W6 on S-deficient monolayer MoS2 (freestanding, one S vacancy per 16 top S sites), most favorable adsorption geometry found, cluster unreacted with the surface / rev-vdW-DF2 (remark: the same calculation in r2SCAN+rVV10 missed its lab check; each separated part has a vacancy of its own) / energy gain per atom on clustering of isolated adatoms (positive if clustering is favorable): 0.96 eV
Si-N scission intermediate (SiCN model cluster: Si(OH)3-N(CH3)2, etchant: H3PO4, solvent: water), 3 further explicit waters, etchant at 1 mol/L, associative path; at this point: adduct / B3LYP-D4/C-PCM / Si–N distance to the leaving group: 1.985 Å
the gas-phase reaction Si(NEt2)4 → Si(NHEt)(NEt2)3 + C2H4 / PBE0-D3(BJ) / magnitude of the imaginary vibrational frequency at the first-order saddle point: 586 cm⁻¹ / interatomic distance between carbon and hydrogen in the transition state, for the bond that breaks: 1.798 Å / interatomic distance between nitrogen and carbon in the transition state, for the bond that breaks: 1.575 Å / dTS(N-H), forming bond: 1.110 Å
CoCp(CO)2 adsorbed on bare Ni(111), adsorbed as the whole molecule, 1.20 per square nanometre / rev-vdW-DF2 / shortest C-Ni bond length between adsorbate and surface: 1.94 Å
wz-GaN:Ca,Si with 16.7% Ca and 16.7% Si as percentages of all cation sites, relaxed lattice parameters and positions (zero stress), one Ga32Ca8Si8N48 SQS, no configurational averaging / GGA-PBEsol (remark: not checked against measurements; functionals disagree widely) / kt^2: 1.9 %
sinoite (Si2N2O), N-on-O antisite (N_O), charge 0, spin 1/2, about Cs symmetry, nucleus: N with 2 Si at 1.70 Å, part of the defect and with the most spin / HSE / isotropic hyperfine parameter A_iso of ¹⁴N: 25.9 MHz / b(¹⁴N) in A∥ = a + 2b: 37.9 MHz / e²Qq/h (¹⁴N): 5.48 MHz / asymmetry parameter of the electric-field-gradient (EFG) tensor: 0.51 / net spin within the atom's Voronoi cell: 0.825 electrons / spin-up minus spin-down s occupation in the atom's PAW sphere: 0.019 electrons
MeCHO adsorbed on Si0.5Ge0.5(100)-(2×1), with one H on each dimer atom, adsorbed as the whole molecule, 0.82 per square nanometre / RPBE-D3//r²SCAN+rVV10 (remark: not checked against measurements; one random arrangement of the alloy; at best metastable, as a reacted form is lower in r2SCAN+rVV10) / adsorption energy (negative if bound): -0.24 eV
formation of neutral H and a weakly bound [GaH2(thf)]⁻ fragment cluster by DEA to GaH3(thf) in the gas phase, thf: tetrahydrofuran / B2GP-PLYP-D3(BJ)//ωB97X-D3(BJ) (remark: not checked against measurements) / 0 K thermochemical threshold energy: 2.72 eV